CaZrIr (space group P4/nmm) by DFT-r2SCAN => volume-normalized absorption cross section of a small nanosphere in water (400–700 nm) 19 μm²/μm³, volume-normalized absorption cross section of a small nanosphere in water (700–1350 nm) 5.6 μm²/μm³
V₄W₃Cr₂ (space group C2/m, no. 12) by DFT-r2SCAN => volume-normalized absorption cross section of a small nanosphere in water (400–700 nm) 10 μm²/μm³, volume-normalized absorption cross section of a small nanosphere in water (700–1350 nm) 4.3 μm²/μm³